Computed values

We ran r2SCAN with HSE06 band edges on Be at the Al position (Be_Al) in calcium ferrite-type magnesium aluminate [Pnma, orthorhombic] (Wyckoff 4c, x = 0.09, y = 0.25, z = 0.9, in the chemical potential limit that most favors the defect) (remark: further charges may be stable) and found that its formation energy ΔE_f with the Fermi level at the center of the bandgap is 1.48 eV.
We ran r2SCAN with HSE06 band edges on Lu vacancy in LuYO2(O2) [Cm] (in equilibrium with the phases into which the crystal would decompose) (remark: further charges may be stable) and found that its formation energy ΔE_f with the Fermi level at the center of the bandgap is 0.23 eV.
We ran r2SCAN with HSE06 band edges on S on Al's site in Al5As3S3 [Pmm2] (site 1a at 0 0 0, in the growth that favours it most) and found that its formation energy ΔE_f with the Fermi level at the center of the bandgap is 3.63 eV.
We ran r2SCAN with HSE06 band edges on an O vacancy (V_O) in perovskite calcium stannate (Wyckoff position 8d at (0.2, 0.55, 0.7), chemical potential limit that minimizes the defect formation energy) and found that its formation energy ΔE_f with the Fermi level at the center of the bandgap is 0.24 eV.